First-principles data

1. hydrolytic cleavage by H3O⁺(aq) of the Si–O bond in Si(OH)3-OH, 4 added explicit waters, c(etchant) = 1 mol/L, along the associative path: ωB97M-V/SMD//B3LYP-D4 (remark: this method missed its lab check; probably too high, as the hydronium must stay beside the bond) electronic energy of the reactant complex relative to the separated reactants -43.5 kJ/mol, electronic energy of the first transition state relative to the separated reactants (Si-O forms and H transfer) 4.9 kJ/mol, electronic energy of the intermediate relative to the separated reactants (adduct) -7.3 kJ/mol, electronic energy of the second transition state relative to the separated reactants (Si-O breaks and 2 H transfers) 1.4 kJ/mol, electronic energy of the product complex relative to the separated reactants -42.7 kJ/mol
2. SiO2 on Si0.75Ge0.25(001) strained to the silicon lattice, Si dangling bond (backed by two Si and one Ge, a model of the Pb1 centre) near the interface, 1.0 Å into the Si0.75Ge0.25 from interface 1, total charge 0, reaction: Si• + NH3 → Si-NH2 + H: HISS (remark: one path at one site in one model; the bonds that change differ from those named; the released atom ends up bonded, not free; not checked against measurements) energy of the initial state relative to the neutral dangling bond alone and NH3 in the gas 0.11 eV, energy of the transition state relative to the neutral dangling bond alone and NH3 in the gas 2.00 eV
3. amorphous indium gallium zinc oxide with an atomic ratio of In:Ga:Zn = 1:3:2, O atom (bonded to 2 Ga and 1 Zn; 2.75 Å from the defect) at an O vacancy holding one H (charge -1; as H on metal; the missing O was bonded to 2 Ga and 1 Zn; nearest metals Ga at 1.5 Å, Ga at 1.7 Å, Zn at 2.3 Å, Ga at 3.2 Å and Ga at 3.3 Å): HSE06 on r2SCAN geometries (remark: such values missed their lab check; a learned potential made the glass; metals trap two of the electrons, and in HSE06 such forms are almost never as stable as charge +1) quadrupole coupling C_Q of ¹⁷O -4.46 MHz
4. amorphous In-Ga-Zn oxide (In:Ga:Zn = 3:1:2), Ga atom (neighbours O at 1.87, 1.92, 1.96 and 2.02 Å; H at 1.73 Å; nearest metal In at 3.03 Å; 1.73 Å from the defect) at interstitial H (charge -1; as H on metal; nearest metals Ga at 1.7 Å, In at 1.9 Å, In at 2.3 Å, Zn at 3.2 Å and Ga at 3.5 Å): r2SCAN (remark: not checked against measurements; a learned potential made the glass; usually not the lowest form at this charge; without the cell's charged background, about 0.2 eV higher per unit of positive charge; with the core hole its sign may differ) initial-state Ga 1s binding-energy shift (relative to its element's mean in the defect-free film) 0.28 eV, initial-state Ga 1s binding-energy shift (relative to the same atom without the defect) 0.00 eV
5. amorphous indium gallium zinc oxide with an atomic ratio of In:Ga:Zn = 1:1:2, Ga atom (bonded to 4 O; 4.00 Å from the defect) at an O vacancy holding two H (charge 0; as two H on metals; the missing O was bonded to 2 In and 2 Zn; nearest metals Zn at 1.8 Å, In at 2.2 Å, In at 2.4 Å, Zn at 2.6 Å and Ga at 3.3 Å): r2SCAN (remark: such values missed their lab check; a learned potential made the glass) quadrupole coupling C_Q of ⁷¹Ga 15.5 MHz, field-gradient asymmetry η 0.78
6. clean (100) surface of MgO, one impact of a neutral 35 eV Ar atom, incident along the normal, aimed at a point 0.1 Å from the middle of the widest gap between the top atoms, on a line that passes 1.40 Å from O at the top and 1.45 Å from Mg at the top, slab at 0 K, depths below the host's highest atom, negative above it: r2SCAN molecular dynamics (remark: one trajectory, not a mean) distance from the projectile to its nearest atom (at 1 fs) 4.02 Å, distance from the projectile to its nearest atom (at 6 fs) 3.42 Å, distance from the projectile to its nearest atom (at 11 fs) 2.84 Å, distance from the projectile to its nearest atom (at 16 fs) 2.31 Å, distance from the projectile to its nearest atom (at 21.4 fs) 1.91 Å, distance from the projectile to its nearest atom (at 25.1 fs) 1.75 Å
7. a free-standing (0001) film of 4 cation layers cut from hexagonal (P-3m1) La2O3, indexed on a 3.9 × 3.9 × 6.1 Å cell, 2×2 cell, with 2 × (O added as a peroxide) on each face per 53 Å² cell: one-shot HSE06 on r2SCAN+rVV10 orbitals and geometries (remark: not checked against measurements; the k-mesh can miss a band edge) electron affinity (from the bulk band edge, mean of both faces) 0.73 eV
8. amorphous In-Ga oxide (In:Ga = 1:2), Ga atom (bonded to 4 O; 3.87 Å from the defect) at an O vacancy (charge 0; the missing O was bonded to 3 In and 1 Ga; nearest metals Ga at 1.8 Å, In at 2.0 Å, In at 2.0 Å, In at 2.8 Å and In at 3.6 Å): r2SCAN (remark: such values missed their lab check; a learned potential made the glass) quadrupole coupling C_Q of ⁷¹Ga -14.8 MHz, field-gradient asymmetry η 0.88
9. gaseous H2Se, name: hydrogen selenide: binary-encounter-Bethe (BEB) theory on G0W0 levels//ωB97X-D3(BJ) (remark: not checked against measurements) electron-impact ionization rate coefficient (Maxwellian electrons, kT = 2 eV) 2.4e-16 m³/s, electron-impact ionization rate coefficient (Maxwellian electrons, kT = 3 eV) 1.7e-15 m³/s, electron-impact ionization rate coefficient (Maxwellian electrons, kT = 5 eV) 1e-14 m³/s, electron-impact ionization rate coefficient (Maxwellian electrons, kT = 10 eV) 4.5e-14 m³/s
10. amorphous Si2N2O with 1.7 NH2, 3.4 OH and 3.4 NH per nm², after adsorbing 3.4 HCl per nm², 1.18 nm² cell: r2SCAN+rVV10 (remark: a rebuilt layer, which a real surface needn't reach; from a provisional projection; one patch of a glass that a learned potential made; the starting surface has a lower form) mean ICOHP of the intact back bonds to N, O before the modification (surface Si bonded to 2 Cl of the added atoms) -8.08 eV, mean ICOHP of the intact back bonds to N, O after the modification (surface Si bonded to 2 Cl of the added atoms) -8.39 eV
11. one Br atom on free-standing 1H-MoS2 monolayer doped with one O on an upper-face S site, site reached from the underside: r2SCAN+rVV10 calculated gap between the filled and empty levels at Γ (in a periodic sheet of 81 atoms) 0.82 eV
12. gas-phase ion-pair formation e⁻ + Ru(CO)4(py) → Ru(CO)3(py)⁻ + CO⁺ + e⁻, py: pyridine: B2GP-PLYP-D3(BJ)//ωB97X-D3(BJ) (remark: not checked against measurements) thermochemical threshold energy at 0 K 14.23 eV
13. NH-terminated TiN(111) (1 ML of NH on the sites of the next N layer), O atom (in CO2; bonded to C; accepting 2 H bonds from N) of reacted CO2 (turned into CHNO2 (with NH from the slab, on Ti)), adsorption density 1.08 nm⁻²: r2SCAN on r2SCAN+rVV10 geometries (remark: an idealized termination; other products may be lower) Bader charge of O (ground state) -1.25 e, Bader charge of O (with the core hole, counting its charge) -0.73 e, adsorbate's gain of Bader electrons with the core hole (which overstates the charge transfer) 0.52
14. C (Fd-3m), N on C's site next to a vacancy of C, charge 0, spin 1/2, about Cs symmetry, nucleus: C with 4 C at 1.53 to 1.55 Å, 2.42 Å from the atom with the most spin, mean of 2 alike, the lower in isotropic coupling's size of 2 such: PBEsol on HSE06 geometries (remark: may be spin-contaminated) isotropic ¹³C hyperfine coupling a 25.9 MHz, axial ¹³C hyperfine coupling b (A∥ = a + 2b) 4.00 MHz, net spin on the atom (in its Voronoi cell) 0.031 electrons
15. reaction HI* → H* + I* on Ru(0001) precovered with 1.3 dmpd per nm², 1.59 nm² cell, dmpd: 2,4-dimethylpentadienyl: optB88-vdW//rev-vdW-DF2 (remark: the same calculation in rev-vdW-DF2 missed its lab check on clean surfaces' barriers; an adsorbed state may be short-lived; the saddle is mainly another motion than the bond's breaking) activation barrier from the adsorbed reactant 0.20 eV
16. *CHC → *C2 + *H on the Al/Ru-terminated RuAl(110) facet: rev-vdW-DF2 (remark: this method missed its lab check) activation barrier from the adsorbed reactant 1.20 eV